When Sr4BiBr5 [C2/m] is calculated with r²SCAN+D4, the orientationally averaged effective hole mass (harmonic average) is 0.527 m_0.